Crystal, Space group, System, Method, Remark, Se 3d binding energy shift with respect to the pristine bulk [eV]
zinc-blende ZnSe, #216, "germanium-on-zinc substitution, charge 0, atom: Se with 3 Zn at 2.44 Å and 1 Ge at 2.67 Å, 2.7 Å from the defect", HSE06 ΔSCF on r2SCAN geometries, "such values missed their lab check, which had only other elements", -0.34